According to r2SCAN+rVV10, the polar Pca2₁ phase of ZrO2 with 12.5 cat.% Sc and compensating vacancies on 3.12% of O sites ((111) film at 0% biaxial strain, one quasi-random Zr28Sc4O62 cell) (remark: the polar phase is strongly distorted) has a density of 5.714 g/cm³ and an effective polar phonon frequency of 260 cm-1.

According to PBEsol, randomly placed Sb atoms on Cu sites in Cu in Fm-3m (12.0 per 100 lattice sites) (remark: the lattice partly rebuilt itself on relaxing; a cell changed shape, which a film might not allow) has a density of 9.16 g/cm³ and a volume change from the perfect crystal with as many sites (uncertain by 0.5 points or more) of 13.6 %.

At the rev-vdW-DF2 level, solid Ca(dme)(C5H5)2 (molecular crystal, space group Fdd2, 2 formula units per primitive cell) shows a density of 1.283 g/cm³, a shortest lattice constant of 9.079 Å, a middle lattice constant of 13.475 Å and a longest lattice constant of 22.044 Å.

According to PBEsol, a-Ir30Ta45N25 (melt-quenched) (remark: a learned potential made the glass) has a density of 16.6 g/cm³.

According to rev-vdW-DF2, solid Li4Rb4(OtBu)8 (molecular crystal, space group P21, 2 formula units per primitive cell) has a density of 1.334 g/cm³ and a lattice constant along the unique axis of 16.995 Å.

According to rev-vdW-DF2, solid Cr(tmeda)(BH4)2 (molecular crystal, space group C2/c, 2 formula units per primitive cell) has a density of 1.159 g/cm³, a lattice constant along the unique axis of 15.699 Å and a lowest optical phonon wavenumber at Γ of 36 cm-1.

According to PBEsol, amorphous Ta54N36O10 (melt-quenched) (remark: a learned potential made the glass) has a density of 13.3 g/cm³.

According to rev-vdW-DF2, solid Ti(C5H4tBu)(C5H7N2)Cl2 (C5H7N2 has SMILES Cc1cc(C)[n-]n1) (molecular crystal, space group P-1, 2 formula units per primitive cell) has a density of 1.443 g/cm³ and a lowest optical phonon wavenumber at Γ of 33 cm-1.

According to PBEsol, disorder due to antisite defects in hexagonal vanadium disilicide in No. 180 (long-range order parameter 0.50, where 1 is ordered and 0 random, begun with parallel moments) (remark: the lattice partly rebuilt itself on relaxing; a cell changed shape, which a film might not allow) has a density of 4.52 g/cm³ and a volume change from the perfect crystal with as many sites (uncertain by 0.5 points or more) of 5.3 %.

At the r2SCAN+rVV10 level, N-substituted o-Hf0.5Zr0.5O2 (Pca2₁, polar) with N on 3.12% of anion sites and compensating vacancies on 1.56% of O sites ((111) film at +2% biaxial strain, one quasi-random Hf16Zr16O61N2 cell) shows a density of 8.021 g/cm³ and an effective polar phonon frequency of 287 cm-1.

According to PBEsol, amorphous Ti48B12N40 (melt-quenched) (remark: some light atoms bonded to each other; a learned potential made the glass) has a density of 4.67 g/cm³.

At the PBEsol level, randomly distributed Al_Si substitutional defects in orthorhombic titanium disilicide in No. 70 (6.2 per 100 lattice sites, or 9% of the Si sites) shows a density of 4.10 g/cm³ and a volume change from the perfect crystal with as many sites (uncertain by 0.5 points or more) of 1.8 %.

According to r2SCAN+rVV10, Hf0.5Zr0.5O2:Y,F (P21/c monoclinic) with 12.5% cation-site Y and 6.25% anion-site F (stress-free, one quasi-random Hf14Zr14Y4O60F4 cell) has a density of 7.549 g/cm³ and an effective polar phonon frequency of 340 cm-1.

At the PBEsol level, randomly distributed F_W substitutional defects in cubic tungsten in No. 229 (12.0 per 100 lattice sites) (remark: the lattice partly rebuilt itself on relaxing) shows a density of 17.8 g/cm³ and a volume change from the perfect crystal with as many sites (uncertain by 0.5 points or more) of -1.4 %.

According to PBEsol, a-Ir48Ta12N40 (melt-quenched) (remark: some light atoms bonded to each other; its elements have begun to separate, so it may depend on the cell's size; not fully relaxed; a learned potential made the glass) has a density of 14.5 g/cm³.

At the r2SCAN+rVV10 level, P42/nmc tetragonal ZrO2, Ho on 18.8% of cation sites, compensating O vacancies on 4.69% of O sites (stress-free, one quasi-random Zr26Ho6O61 cell) (remark: nearer to cubic than to tetragonal) shows a density of 6.618 g/cm³ and an effective polar phonon frequency of 246 cm-1.